* Zn<sub>4</sub>B<sub>6</sub>O<sub>12</sub>S (100) surface in I-43m, cubic, half a plane of B termination above 2 Zn, from the bulk band edges: DFT-HSE06 ionization energy 8.8 eV